{"formula": "zinc-blende gallium(III) antimonide", "case": "oxygen at the antimony position (O_Sb), net spin moment: 1 μB for charge 0, 0 μB for charge -1, metastable defect configuration for charge -1", "xc": "HSE06 + one-dimensional multiphonon theory", "remark": "one charge is never the lowest (negative U); from an extrapolated curve; such values missed their lab check badly, and real capture can be far faster", "direct non-radiative multiphonon capture cross-section for holes at 300 K, defect initially in charge state -1 [cm²]": 1.3e-14, "direct non-radiative multiphonon capture cross-section for holes at 150 K, defect initially in charge state -1 [cm²]": 1.5e-14, "direct non-radiative multiphonon capture cross-section for holes at 450 K, defect initially in charge state -1 [cm²]": 1e-14, "hole capture coefficient Cp at 300 K by direct multiphonon capture, initial charge state -1 [cm³/s]": 2.3e-07, "activation energy of the hole capture cross section near 300 K for charge state -1 [eV]": -0.01}
{"formula": "gaseous OsMe3", "case": "name: trimethylosmium", "xc": "G0W0@ωB97X-D3(BJ)//ωB97X-D3(BJ)", "remark": "not checked against measurements", "IE of occupied level 7, numbered from the top with degenerate levels merged [eV]": 13.8, "IE of occupied level 8, numbered from the top with degenerate levels merged [eV]": 14.1, "IE of occupied level 9, numbered from the top with degenerate levels merged [eV]": 21.7}
{"formula": "gaseous BOI", "case": "name: iodooxoboron", "xc": "binary-encounter-Bethe (BEB) theory on Hartree-Fock orbitals with an ωB97M-V threshold", "remark": "this method missed its lab check", "maximum total electron ionization cross section σ_max [Å²]": 7.33}
{"formula": "aqueous equilibrium [Ba(C₂H₇O₇P₂)(H₂O)₆]⁺ + H₂O ⇌ [Ba(C₂H₆O₇P₂)(H₂O)₇] + H⁺", "case": "ligand, in any protonation state: 1-hydroxyethane-1,1-diphosphonate", "xc": "LC-ωPBE-D3(BJ)/SMD//B3LYP-D4 with no outer waters and a literature proton hydration energy", "remark": "the same calculation in ωB97M-V/SMD missed its lab check; the method's mean absolute error on like measurements is 4.1 log units", "pKa value at 25 °C": 4.8}
{"formula": "amorphous-phase In₂O₃", "case": "In atom (bonded to 5 O; to 6 O without the defect; 3.97 Å from the defect) at interstitial H (charge -1; as a hydroxyl; nearest metals In at 2.3 Å, In at 2.7 Å, In at 2.7 Å, In at 2.8 Å and In at 3.1 Å)", "xc": "HSE06 on r2SCAN geometries", "remark": "such values missed their lab check, which had only other elements; a learned potential made the glass; it may ionize in a larger cell; metals trap two of the electrons, and in HSE06 such forms are almost never as stable as charge +1; includes a lasting rearrangement of the glass", "C_Q (e²qQ/h) of ¹¹⁵In [MHz]": -210}
{"formula": "reaction Al(iPr-amd)(CH₃)* → Al(CH₃)* + iPr-amd* on Al-terminated NiAl(100)", "case": "iPr-amd: N,N'-diisopropylacetamidinate", "xc": "harmonic transition-state theory on optB88-vdW//rev-vdW-DF2", "remark": "the same calculation in rev-vdW-DF2 missed its lab check on barriers; DFT didn't follow the whole path", "log₁₀ of the forward rate constant kf (s⁻¹) at 200 °C": 2.7, "log₁₀ of the forward rate constant kf (s⁻¹) at 300 °C": 4.5, "log₁₀ of the forward rate constant kf (s⁻¹) at 400 °C": 5.8, "common logarithm of the rate constant of the back reaction in s⁻¹ per site, at 300 °C and unit coverages": -1.1}
{"formula": "H-decorated O vacancy close to the interface of HfO₂ on Si(001)", "case": "1.1 Å into the amorphous HfO₂ from interface 1, the upper (001) face of silicon against HfO₂", "xc": "HISS", "remark": "one site in one model; includes a wider rearrangement of the stack; its depth differs with its charge; not checked against measurements", "hydrogen binding energy referenced to the free atom for a Fermi level at the silicon conduction band edge (positive when bound) [eV]": 2.07}
{"formula": "Mo(C₆H₆)(CO)₃/CH₃CH₂OH thermal ALD process for Mo on Mo(110)", "case": "doses: 10 Pa for 2 s then 100 Pa for 10 s, with 5 s purges", "xc": "a mean-field microkinetic model on RPBE//rev-vdW-DF2 (worse than guessing on published processes)", "remark": "this model missed its lab check; the model has no sink for the precursor's carbon, so any that stays limits growth; unlimited, CVD-like growth from an endless supply of gas, with solid C favoured; the precursor alone deposits more if its residues can form a compound; not yet steady", "net Mo deposition per ALD cycle at 300 °C [atoms/nm²]": 0.47}
{"formula": "hafnium(IV) carbide (HfC)", "sg": "Fm3̄m", "case": "osmium at the carbon position (Os_C)", "xc": "RPBE on r2SCAN geometries", "remark": "not checked against measurements", "dissolution energy of Os with bulk Os and diamond as reference states [eV]": 7.56}
{"formula": "an S vacancy near the interface of amorphous HfO2 on monolayer MoS2", "case": "1.5 Å into the monolayer MoS2 from interface 2, total charge 0, reaction: the S vacancy + H2 → 2 H on its cations", "xc": "HISS", "remark": "one path at one site in one model; not checked against measurements", "initial-state energy relative to the isolated neutral site and gas-phase H₂ [eV]": 0.11, "energy change from the isolated neutral site and gaseous H₂ to the final state [eV]": -0.36}
{"formula": "unpassivated clean GaN(101̄0) surface", "case": "reaction Mg(C5H5)2(g) → MgC5H5* + C5H5* (dissociative adsorption; MgC5H5 goes to the N atom and C5H5 to the Ga atom) at two top atoms that face each other across a trough (bare Ga and bare N), periodic surface cell, 1.32 nm²", "xc": "r2SCAN+rVV10", "interatomic distance of the newly created Mg-N bond in the reaction product [Å]": 2.05, "interatomic distance of the newly created C-Ga bond in the reaction product [Å]": 2.26}
{"formula": "clean W(110) dosed with 14.2 O atoms per nm²", "case": "one impact of a neutral 15 eV Ar atom, incident normally, aim point 0.1 Å from the uppermost atom, O, path passing O 1.2 Å above the top at 0.11 Å and W at the top at 1.60 Å, slab at 0 K, at the instant the projectile feels the largest force", "xc": "r2SCAN", "remark": "not checked against measurements; one trajectory, not a mean", "potential energy relative to the slab at rest and the projectile at infinity [eV]": 7.61}